First-principles data

Within DFT (PBE), InGaPSb in Pm (+1.5% biaxial strain in the (001) plane) is found to have an average DOS within approximately ±0.2 eV of the Fermi level of 0.080 states/eV per atom, an E_strain of 3.695 meV/atom and a mean in-plane stress σ∥ (positive = tensile) of 1.418 GPa.